Computed values

WCrPt6 (space group #123) / r2SCAN with spin–orbit coupling / orbital moment per Cr atom (M ∥ a) 0.072 Bohr magnetons
MgHfCoPt (space group F-43m) / r2SCAN with spin–orbit coupling / orbital moment per Pt atom (M ∥ a) 0.008 Bohr magnetons
Mn2Ni3Ga (space group #164) / r2SCAN with spin–orbit coupling / m_orb(Mn) for M ∥ c 0.015 Bohr magnetons / orbital moment per Mn atom (M ∥ a) 0.014 Bohr magnetons
NiRh2Pt (space group P4/mmm) / r2SCAN with spin–orbit coupling / m_orb(Ni) for M ∥ c 0.027 Bohr magnetons / m_orb(Rh) for M ∥ c 0.055 Bohr magnetons / orbital moment per Ni atom (M ∥ a) 0.045 Bohr magnetons / orbital moment per Rh atom (M ∥ a) 0.056 Bohr magnetons / orbital moment per Pt atom (M ∥ a) 0.044 Bohr magnetons
TaMnPt2 (space group #47) / r2SCAN with spin–orbit coupling / m_orb(Ta) for M ∥ c -0.010 Bohr magnetons / m_orb(Mn) for M ∥ c 0.020 Bohr magnetons / orbital moment per Ta atom (M ∥ a) -0.005 Bohr magnetons / orbital moment per Mn atom (M ∥ a) 0.031 Bohr magnetons
FeCo2Ni (space group #119) / r2SCAN with spin–orbit coupling / m_orb(Fe) for M ∥ c 0.052 Bohr magnetons / orbital moment per Fe atom (M ∥ a) 0.048 Bohr magnetons
RhPd14In (space group #38) / r2SCAN with spin–orbit coupling / Rh orbital moment for magnetization along the b axis 0.102 Bohr magnetons / m_orb(Rh) for M ∥ c 0.098 Bohr magnetons
CuCrZrS4 (space group Imma) / r2SCAN with spin–orbit coupling / Cr orbital moment for magnetization along the b axis -0.016 Bohr magnetons / m_orb(Cr) for M ∥ c -0.018 Bohr magnetons
Fe2PdPt (space group #65) / r2SCAN with spin–orbit coupling / Fe orbital moment for magnetization along the b axis 0.067 Bohr magnetons / Pd orbital moment for magnetization along the b axis 0.021 Bohr magnetons / Pt orbital moment for magnetization along the b axis 0.089 Bohr magnetons / orbital moment per Fe atom (M ∥ a) 0.068 Bohr magnetons / orbital moment per Pd atom (M ∥ a) 0.034 Bohr magnetons / orbital moment per Pt atom (M ∥ a) 0.082 Bohr magnetons
V2ZnAl (space group #123) / r2SCAN with spin–orbit coupling / orbital moment per V atom (M ∥ a) -0.016 Bohr magnetons
Fe2RuPt8 (space group #12) / r2SCAN with spin–orbit coupling / Fe orbital moment for magnetization along the b axis 0.074 Bohr magnetons / Ru orbital moment for magnetization along the b axis 0.082 Bohr magnetons / orbital moment μ_L of Fe for spins parallel to [0.40 0 1] 0.081 Bohr magnetons / orbital moment μ_L of Ru for spins parallel to [0.40 0 1] 0.073 Bohr magnetons
Ti3CrCo2 (space group #65) / r2SCAN with spin–orbit coupling / m_orb(Cr) for M ∥ c -0.002 Bohr magnetons / Cr orbital moment for magnetization along the b axis -0.005 Bohr magnetons
FePd2Au (space group #123) / r2SCAN with spin–orbit coupling / Fe orbital moment for magnetization along the b axis 0.053 Bohr magnetons / Pd orbital moment for magnetization along the b axis 0.028 Bohr magnetons / orbital moment per Fe atom (M ∥ a) 0.044 Bohr magnetons
MnPt15In4 (space group #123) / r2SCAN with spin–orbit coupling / m_orb(Mn) for M ∥ c 0.029 Bohr magnetons / orbital moment per Mn atom (M ∥ a) 0.031 Bohr magnetons
FeRh6Zn (space group #123) / r2SCAN with spin–orbit coupling / m_orb(Fe) for M ∥ c 0.065 Bohr magnetons / orbital moment per Fe atom (M ∥ a) 0.056 Bohr magnetons
FeCo3 (space group #10) / r2SCAN with spin–orbit coupling / Fe orbital moment for magnetization along the b axis 0.054 Bohr magnetons / Fe orbital moment for magnetization along [4 0 −1] 0.053 Bohr magnetons
Ta2V3Fe (space group R-3m) / r2SCAN with spin–orbit coupling / m_orb(Ta) for M ∥ c -0.005 Bohr magnetons / orbital moment per Fe atom (M ∥ a) 0.021 Bohr magnetons
Ti5CoPd4 (space group #25) / r2SCAN with spin–orbit coupling / orbital moment per Co atom (M ∥ a) 0.050 Bohr magnetons
Ca2GdBiO6 (space group R3) / r2SCAN with spin–orbit coupling / m_orb(Gd) for M ∥ c 0.016 Bohr magnetons / orbital moment per Gd atom (M ∥ a) 0.015 Bohr magnetons
FeRh2Zn (space group #123) / r2SCAN with spin–orbit coupling / m_orb(Fe) for M ∥ c 0.053 Bohr magnetons / orbital moment per Fe atom (M ∥ a) 0.057 Bohr magnetons
Y2VGa6 (space group P-3m1) / r2SCAN with spin–orbit coupling / orbital moment μ_L of V for spins parallel to [0.50 1 0.03] -0.049 Bohr magnetons / orbital moment μ_L of V for spins parallel to [−0.02 −0.04 1] -0.046 Bohr magnetons
Co4Ni15Pd (space group #123) / r2SCAN with spin–orbit coupling / m_orb(Pd) for M ∥ c 0.025 Bohr magnetons / orbital moment per Pd atom (M ∥ a) 0.023 Bohr magnetons
Li2CrCl4 (space group C2/m) / r2SCAN with spin–orbit coupling / Cr orbital moment for magnetization along the b axis -0.008 Bohr magnetons
KBiMnCl6 (space group #163) / r2SCAN with spin–orbit coupling / m_orb(Mn) for M ∥ c 0.005 Bohr magnetons / Mn orbital moment for magnetization along [1 −1 0] 0.006 Bohr magnetons
MgIn2CrF6 (space group #139) / r2SCAN with spin–orbit coupling / m_orb(Cr) for M ∥ c -0.001 Bohr magnetons
KMnW2O8 (space group C2/m) / r2SCAN with spin–orbit coupling / orbital moment μ_L of Mn for spins parallel to [1 0 −0.93] -0.046 Bohr magnetons / orbital moment μ_L of Mn for spins parallel to [0.48 −0.44 1] -0.015 Bohr magnetons
Mo2Fe (space group I4/mcm) / r2SCAN with spin–orbit coupling / orbital moment per Fe atom (M ∥ a) 0.035 Bohr magnetons
FeZn2Ga (space group #139) / r2SCAN with spin–orbit coupling / m_orb(Fe) for M ∥ c 0.048 Bohr magnetons / m_orb(Ga) for M ∥ c -0.005 Bohr magnetons / orbital moment per Fe atom (M ∥ a) 0.053 Bohr magnetons / orbital moment per Ga atom (M ∥ a) -0.001 Bohr magnetons
Cr3RhAs4 (space group P2/m) / r2SCAN with spin–orbit coupling / orbital moment μ_L of Rh for spins parallel to [−0.47 0 1] 0.012 Bohr magnetons / Rh orbital moment for magnetization along the b axis 0.012 Bohr magnetons
Fe2Pt (space group #12) / r2SCAN with spin–orbit coupling / Pt orbital moment for magnetization along [2 0 −3] 0.091 Bohr magnetons / orbital moment μ_L of Pt for spins parallel to [0.62 0 1] 0.095 Bohr magnetons
La2Mn2C3 (space group #12) / r2SCAN with spin–orbit coupling / orbital moment μ_L of Mn for spins parallel to [0.32 0 1] 0.005 Bohr magnetons
NbMn2Pt9 (space group P4/mmm) / r2SCAN with spin–orbit coupling / m_orb(Mn) for M ∥ c 0.024 Bohr magnetons / orbital moment per Mn atom (M ∥ a) 0.025 Bohr magnetons